Relaxed structures from a DFT study of the In vacancy at the In core of the 90° Shockley partial in InP (F-43m)

They can include metastable forms and reference structures, such as a clean host or a free molecule. Learned potentials proposed many of the starting structures, and made any amorphous part.

The defect in the dipole's cell (In287P288, charge +3), relaxed in r2SCAN:
575
Lattice="20.4103 -20.5032 0.021 22.9027 20.5032 -0.0398 0 0 16.707" pbc="T T T"
In 25.933 -13.214 0.022
P 11.419 -10.694 0.016
P 18.678 -10.677 0.008
P 25.893 -10.665 0.008
In 13.836 -9.804 0.011
In 21.092 -9.823 0.007
In 28.285 -9.798 0.012
P 21.13 -7.262 0.008
P 13.869 -7.221 0.012
P 28.304 -7.247 0.009
In 16.311 -6.393 0.011
In 23.54 -6.398 0.007
In 30.703 -6.405 0.027
P 37.715 -3.911 -0.004
P 16.415 -3.825 0.025
P 23.671 -3.836 0.002
P 30.782 -3.842 0.009
In 18.87 -2.992 0.013
In 26.078 -2.954 -0.005
P 19.164 -0.439 0.041
In 21.621 0.436 0.003
P 36.902 2.934 -0.014
P 22 2.979 -0.001
P 14.801 3.059 0.01
In 17.241 3.843 0.002
In 24.435 3.86 -0.009
P 31.876 6.344 0.033
P 17.38 6.396 0.008
P 24.573 6.417 -0.005
P 10.285 6.526 -0.015
In 34.306 7.224 -0.014
In 12.677 7.332 -0.004
In 19.784 7.258 -0.003
In 27.002 7.263 -0.003
P 19.828 9.815 0.003
P 27.059 9.831 -0.012
P 12.663 9.856 -0.006
In 15.061 10.669 0.039
In 22.227 10.685 -0.012
In 29.483 10.687 -0.001
P 22.199 13.248 -0.021
P 29.491 13.268 -0.027
In 17.411 14.047 -0.005
In 24.605 14.099 -0.031
In 8.765 0.574 0.078
In 14.206 0.573 0.081
In 31.856 3.765 0.106
In 10.398 4.011 0.139
P 15.02 13.211 0.091
In 33.19 -3.071 0.288
P 33.944 -0.602 0.896
P 36.022 -0.619 1.732
P 30.024 -0.489 2.003
P 7.467 -0.412 2.045
In 25.308 0.445 1.995
In 40.921 0.45 2.014
P 20.876 16.653 2.047
In 23.266 17.514 2.032
P 22.946 20.068 2.001
P 17.673 -17.507 2.076
In 20.085 -16.65 2.079
P 19.938 -14.098 2.086
P 27.139 -14.091 2.093
In 15.034 -13.279 2.094
In 22.34 -13.241 2.087
P 15.036 -10.696 2.096
P 22.296 -10.685 2.089
P 29.46 -10.649 2.101
In 31.867 -9.856 2.099
In 10.209 -9.806 2.104
In 17.461 -9.827 2.097
In 24.693 -9.82 2.093
P 17.504 -7.255 2.105
P 24.72 -7.266 2.09
P 31.85 -7.326 2.098
P 10.227 -7.216 2.093
In 19.932 -6.408 2.097
In 27.116 -6.407 2.091
In 12.644 -6.305 2.083
P 27.214 -3.852 2.078
P 5.275 -3.827 2.079
P 20.06 -3.844 2.103
P 12.665 -3.711 2.073
In 36.525 -3.13 2.098
In 7.708 -2.984 2.078
In 15.155 -2.972 2.093
In 22.489 -2.975 2.085
In 29.612 -3.029 2.093
P 15.398 -0.404 2.115
P 22.844 -0.428 2.063
In 4.943 0.446 2.054
In 17.928 0.437 2.102
P 11.425 2.795 2.069
P 4.496 2.976 2.066
P 18.382 2.966 2.089
P 25.659 2.987 2.062
In 35.553 3.705 2.072
In 20.81 3.84 2.079
In 28.128 3.813 2.069
In 6.87 3.862 2.078
In 13.625 3.976 2.088
P 35.512 6.302 2.062
P 20.959 6.396 2.086
P 28.22 6.381 2.077
P 13.826 6.499 2.091
In 30.66 7.215 2.124
In 9.097 7.321 2.083
In 16.232 7.278 2.099
In 23.37 7.269 2.08
P 16.249 9.821 2.118
P 23.427 9.831 2.078
P 30.696 9.799 2.087
In 18.642 10.674 2.093
In 25.841 10.686 2.073
P 18.603 13.227 2.091
P 25.828 13.254 2.059
In 20.991 14.094 2.069
In 28.247 14.104 2.059
In 34.234 -6.513 2.226
P 33.031 2.88 2.245
P 34.172 -3.978 2.413
In 32.337 0.416 2.639
P 39.618 -0.43 4.029
P 11.46 -0.233 4.041
In 28.79 0.426 4.035
In 37.121 0.429 3.979
In 10.425 3.966 4.044
P 3.684 -0.448 4.092
P 26.39 -0.433 4.128
In 1.24 0.437 4.112
In 8.657 0.54 4.092
P 36.876 2.969 4.138
P 14.816 3.05 4.149
In 24.442 3.843 4.148
In 39.319 3.834 4.116
P 29.486 13.262 4.149
In 24.596 14.091 4.145
P 24.484 16.652 4.123
In 19.666 17.532 4.121
P 21.291 -17.522 4.164
In 23.683 -16.657 4.163
P 16.291 -14.109 4.173
P 23.538 -14.108 4.173
In 18.71 -13.25 4.171
In 25.925 -13.243 4.171
P 11.419 -10.707 4.185
P 18.682 -10.688 4.176
P 25.868 -10.696 4.18
In 13.83 -9.795 4.178
In 21.094 -9.832 4.176
In 28.252 -9.838 4.183
P 21.134 -7.272 4.177
P 28.248 -7.304 4.183
P 13.855 -7.205 4.171
In 30.661 -6.568 4.192
In 16.296 -6.367 4.186
In 23.54 -6.404 4.176
In 9.004 -6.349 4.183
P 30.636 -4.05 4.167
P 37.727 -3.887 4.197
P 8.994 -3.756 4.176
P 16.379 -3.791 4.196
P 23.664 -3.847 4.169
In 3.988 -3.005 4.156
In 18.847 -2.976 4.18
In 26.07 -2.982 4.163
In 11.436 -2.819 4.186
P 19.135 -0.422 4.184
In 21.624 0.434 4.151
In 14.195 0.565 4.153
P 29.329 2.943 4.179
P 8.065 3.03 4.169
P 22.005 2.975 4.155
In 17.247 3.85 4.18
P 31.869 6.336 4.236
P 17.379 6.403 4.19
P 24.576 6.405 4.16
P 10.287 6.496 4.171
In 34.306 7.208 4.156
In 12.665 7.346 4.177
In 19.784 7.257 4.177
In 27.003 7.255 4.16
P 19.827 9.812 4.177
P 27.057 9.824 4.158
P 12.651 9.874 4.184
In 15.065 10.646 4.214
In 22.225 10.68 4.167
In 29.481 10.681 4.168
P 22.193 13.24 4.156
In 17.411 14.062 4.184
In 31.837 3.757 4.328
P 15.04 13.181 4.265
In 32.923 -3.106 4.491
P 32.234 -0.62 5.127
P 30.149 -0.619 5.946
P 36.148 -0.492 6.126
P 7.307 -0.421 6.105
In 40.868 0.436 6.121
P 22.917 20.073 6.138
P 17.64 -17.518 6.247
In 20.057 -16.66 6.245
In 29.574 -3.113 6.241
In 7.638 -2.982 6.233
P 22.828 -0.428 6.235
In 4.843 0.439 6.166
In 25.264 0.456 6.233
P 4.461 2.976 6.229
P 25.634 2.996 6.246
In 20.841 3.84 6.247
In 28.089 3.839 6.237
In 6.827 3.875 6.226
P 35.564 6.39 6.246
In 9.075 7.325 6.236
In 25.84 10.671 6.247
P 25.812 13.238 6.235
In 20.99 14.103 6.24
In 28.227 14.081 6.232
P 20.864 16.662 6.214
In 23.255 17.519 6.206
P 19.923 -14.105 6.261
P 27.119 -14.082 6.262
In 15.08 -13.237 6.265
In 22.327 -13.247 6.258
P 15.056 -10.668 6.26
P 22.286 -10.691 6.267
P 29.457 -10.643 6.272
In 10.212 -9.824 6.276
In 17.479 -9.819 6.262
In 24.682 -9.826 6.264
In 31.86 -9.836 6.296
P 17.519 -7.253 6.256
P 24.706 -7.273 6.268
P 31.851 -7.303 6.304
P 10.225 -7.235 6.268
In 19.944 -6.403 6.262
In 27.104 -6.431 6.273
In 12.648 -6.328 6.264
P 5.227 -3.853 6.251
P 27.177 -3.88 6.266
P 20.068 -3.843 6.252
P 12.679 -3.725 6.266
In 22.495 -2.977 6.255
In 36.524 -3.038 6.27
In 15.166 -2.902 6.29
P 15.365 -0.328 6.308
In 17.91 0.452 6.267
P 18.419 2.976 6.255
P 11.443 3.121 6.271
In 35.653 3.831 6.271
In 13.84 3.961 6.296
P 20.974 6.399 6.26
P 28.206 6.398 6.256
P 13.835 6.491 6.264
In 30.645 7.233 6.301
In 16.241 7.291 6.285
In 23.383 7.263 6.25
P 16.25 9.831 6.304
P 23.427 9.825 6.253
P 30.69 9.807 6.263
In 18.647 10.671 6.266
P 18.609 13.219 6.263
In 34.247 -6.503 6.368
In 11.369 0.609 6.376
P 33.223 2.939 6.425
P 34.201 -3.962 6.482
In 33.856 0.465 6.809
In 29.075 0.438 8.188
In 37.397 0.402 8.161
P 21.267 -17.525 8.333
In 23.654 -16.652 8.325
P 23.534 -14.1 8.346
In 25.913 -13.205 8.333
P 13.878 -7.235 8.332
In 16.317 -6.395 8.342
P 8.866 -3.873 8.336
P 37.718 -3.908 8.35
P 16.435 -3.827 8.321
P 23.669 -3.831 8.347
In 3.981 -3.004 8.337
In 11.295 -3.028 8.323
In 18.886 -2.981 8.342
In 26.076 -2.951 8.345
P 3.65 -0.446 8.264
P 19.198 -0.431 8.307
P 26.568 -0.419 8.252
P 39.803 -0.442 8.267
In 1.19 0.429 8.281
In 21.643 0.44 8.314
In 8.165 0.479 8.313
P 36.904 2.932 8.339
P 7.966 3.02 8.334
P 22.014 2.982 8.341
P 29.361 2.975 8.306
In 39.323 3.844 8.316
In 24.443 3.856 8.337
In 10.292 4.013 8.334
P 24.572 6.411 8.345
P 10.258 6.529 8.334
In 26.998 7.246 8.348
In 34.305 7.218 8.34
In 12.666 7.323 8.349
P 27.041 9.809 8.341
In 22.241 10.698 8.342
P 29.437 13.213 8.329
P 22.194 13.257 8.333
In 17.411 14.049 8.348
In 24.598 14.098 8.323
P 24.477 16.66 8.302
In 19.669 17.504 8.313
P 16.297 -14.101 8.357
In 18.716 -13.243 8.354
P 11.419 -10.701 8.369
P 18.681 -10.68 8.355
P 25.886 -10.657 8.351
In 13.839 -9.817 8.352
In 21.094 -9.823 8.355
In 28.278 -9.79 8.357
P 21.131 -7.261 8.355
P 28.303 -7.24 8.363
In 8.949 -6.439 8.353
In 23.54 -6.394 8.355
In 30.704 -6.403 8.38
P 30.783 -3.84 8.364
P 10.494 -0.547 8.388
P 15.006 3.123 8.369
In 17.381 3.929 8.363
P 31.874 6.341 8.386
P 17.436 6.465 8.369
In 19.831 7.298 8.353
P 19.843 9.846 8.358
P 12.655 9.85 8.352
In 29.463 10.645 8.352
In 15.056 10.67 8.392
P 15.02 13.212 8.445
In 31.853 3.762 8.459
In 33.193 -3.071 8.642
In 14.473 0.629 8.553
P 33.948 -0.601 9.252
In 12.024 0.716 9.926
P 36.027 -0.618 10.087
P 12.75 -3.752 10.348
In 25.31 0.448 10.343
P 17.671 -17.509 10.434
In 20.081 -16.651 10.436
P 19.937 -14.097 10.441
P 27.093 -14.043 10.431
In 15.038 -13.283 10.445
In 22.338 -13.24 10.44
P 15.04 -10.701 10.443
P 22.294 -10.684 10.443
P 29.449 -10.635 10.449
In 17.465 -9.83 10.443
In 24.69 -9.817 10.443
P 17.507 -7.257 10.442
P 24.716 -7.261 10.443
P 10.235 -7.223 10.44
In 19.935 -6.404 10.443
In 27.112 -6.403 10.445
In 12.672 -6.348 10.41
P 5.221 -3.858 10.44
P 20.066 -3.838 10.44
P 27.208 -3.846 10.432
In 15.267 -2.967 10.419
In 22.495 -2.967 10.433
In 29.608 -3.026 10.445
P 7.141 -0.488 10.419
P 30.015 -0.485 10.356
P 22.847 -0.419 10.4
In 4.697 0.432 10.405
In 40.933 0.448 10.377
P 4.407 2.978 10.411
P 25.661 2.991 10.418
P 11.456 3.144 10.389
In 35.555 3.703 10.426
In 28.129 3.813 10.424
In 6.744 3.93 10.364
In 20.872 3.857 10.445
In 13.827 4.025 10.413
P 35.514 6.3 10.417
P 20.987 6.411 10.443
P 28.221 6.38 10.432
P 13.851 6.539 10.449
In 9.06 7.34 10.414
In 23.391 7.276 10.438
P 23.429 9.834 10.433
P 30.698 9.794 10.442
In 18.652 10.689 10.449
In 25.84 10.678 10.429
P 18.606 13.239 10.447
P 25.808 13.241 10.416
In 20.995 14.102 10.427
In 28.222 14.078 10.418
P 20.874 16.66 10.405
In 23.262 17.521 10.394
P 22.967 20.079 10.373
In 31.86 -9.852 10.452
In 10.213 -9.814 10.461
P 31.848 -7.323 10.452
In 36.528 -3.13 10.454
In 7.65 -3.043 10.451
P 15.785 -0.452 10.468
In 18.182 0.435 10.467
P 18.471 2.984 10.453
In 30.662 7.211 10.48
In 16.263 7.312 10.456
P 16.257 9.848 10.475
In 34.234 -6.512 10.581
P 33.029 2.88 10.599
P 34.174 -3.977 10.768
In 32.333 0.416 10.99
P 12.067 -0.399 12.265
In 37.126 0.43 12.335
P 39.626 -0.426 12.392
In 28.783 0.428 12.392
P 21.279 -17.521 12.533
In 23.666 -16.651 12.542
P 16.293 -14.106 12.531
P 23.528 -14.104 12.537
In 18.713 -13.246 12.529
In 25.908 -13.229 12.54
P 11.421 -10.708 12.543
P 18.68 -10.683 12.532
P 25.862 -10.685 12.537
In 13.837 -9.806 12.528
In 21.094 -9.828 12.532
In 28.25 -9.836 12.542
P 21.128 -7.266 12.532
P 28.245 -7.302 12.537
P 13.869 -7.22 12.517
In 30.658 -6.564 12.545
In 16.313 -6.391 12.537
In 23.536 -6.401 12.532
In 9.029 -6.325 12.527
P 30.633 -4.047 12.519
P 16.425 -3.821 12.543
P 23.656 -3.841 12.526
P 9.061 -3.709 12.51
In 3.984 -3.001 12.53
In 18.885 -2.978 12.536
In 26.065 -2.978 12.52
In 11.589 -2.946 12.48
P 26.38 -0.428 12.487
In 1.228 0.437 12.521
In 14.595 0.428 12.521
In 21.709 0.437 12.536
In 7.934 0.662 12.472
P 29.328 2.944 12.536
P 14.879 2.991 12.491
P 22.033 2.984 12.535
P 36.879 2.971 12.494
P 7.937 3.145 12.478
In 17.286 3.849 12.524
In 39.323 3.837 12.476
In 24.462 3.852 12.515
In 10.325 4.007 12.465
P 17.396 6.403 12.54
P 24.589 6.414 12.522
P 10.256 6.526 12.499
In 34.306 7.207 12.512
In 12.656 7.346 12.53
In 19.798 7.261 12.529
In 27.014 7.265 12.519
P 19.832 9.816 12.532
P 27.068 9.835 12.514
P 12.644 9.873 12.536
In 22.23 10.684 12.523
In 29.493 10.695 12.522
P 22.194 13.244 12.514
P 29.505 13.281 12.499
In 17.411 14.063 12.541
In 24.597 14.094 12.506
P 24.482 16.656 12.487
In 19.666 17.535 12.482
P 37.727 -3.885 12.554
P 3.677 -0.439 12.562
P 19.258 -0.434 12.595
P 31.869 6.336 12.593
In 15.061 10.647 12.571
P 15.038 13.182 12.622
In 31.835 3.757 12.683
In 32.92 -3.105 12.844
P 32.229 -0.62 13.479
P 30.146 -0.62 14.3
In 11.449 0.7 14.384
P 36.143 -0.492 14.477
In 40.868 0.44 14.492
P 22.915 20.073 14.537
P 17.645 -17.513 14.61
In 20.063 -16.656 14.619
P 19.925 -14.101 14.623
P 27.119 -14.053 14.632
In 15.08 -13.232 14.623
In 22.33 -13.245 14.629
P 15.053 -10.661 14.623
P 22.285 -10.689 14.625
P 29.459 -10.643 14.628
In 10.214 -9.81 14.63
In 17.479 -9.817 14.623
In 24.683 -9.828 14.63
P 17.515 -7.252 14.627
P 24.704 -7.274 14.625
P 10.239 -7.217 14.617
In 12.672 -6.352 14.622
In 19.942 -6.404 14.625
In 27.102 -6.433 14.63
P 27.174 -3.881 14.62
P 5.285 -3.819 14.601
P 12.743 -3.764 14.621
P 20.067 -3.843 14.629
In 29.571 -3.114 14.595
In 7.715 -2.967 14.592
In 15.222 -2.958 14.639
In 22.496 -2.977 14.622
In 36.522 -3.037 14.625
P 22.846 -0.43 14.641
In 4.899 0.445 14.643
In 25.277 0.458 14.611
P 4.478 2.979 14.6
P 18.406 2.971 14.627
P 25.642 2.999 14.615
P 11.376 3.184 14.599
In 20.832 3.842 14.616
In 28.094 3.845 14.599
In 35.653 3.832 14.625
In 6.825 3.917 14.648
In 13.802 3.949 14.569
P 20.972 6.4 14.618
P 28.211 6.405 14.615
P 35.565 6.391 14.601
P 13.829 6.479 14.605
In 9.085 7.325 14.61
In 16.236 7.28 14.627
In 23.383 7.269 14.608
P 23.435 9.832 14.609
P 30.695 9.819 14.618
In 18.645 10.664 14.62
In 25.85 10.685 14.603
P 18.609 13.214 14.619
P 25.836 13.255 14.59
In 20.99 14.1 14.598
In 28.254 14.107 14.587
P 20.866 16.661 14.573
In 23.256 17.519 14.571
In 31.86 -9.831 14.651
P 31.849 -7.299 14.656
In 34.245 -6.501 14.724
P 7.466 -0.382 14.698
P 15.497 -0.396 14.742
In 18.004 0.437 14.662
In 30.649 7.243 14.658
P 16.248 9.821 14.657
P 34.199 -3.96 14.836
P 33.223 2.94 14.778
In 33.851 0.465 15.161
In 29.083 0.437 16.546
In 37.386 0.404 16.514
P 26.58 -0.424 16.62
P 39.786 -0.446 16.621
P 21.299 -17.518 16.698
In 23.695 -16.655 16.714
P 16.295 -14.097 16.713
P 23.551 -14.102 16.71
In 18.713 -13.239 16.713
In 9.011 -6.351 16.706
P 8.999 -3.757 16.686
In 4.016 -3 16.694
In 11.441 -2.842 16.656
P 3.707 -0.44 16.7
P 11.419 -0.243 16.686
In 1.227 0.438 16.663
P 8.061 3.036 16.689
P 29.366 2.975 16.663
In 39.32 3.848 16.672
P 24.503 16.664 16.653
In 19.665 17.501 16.668
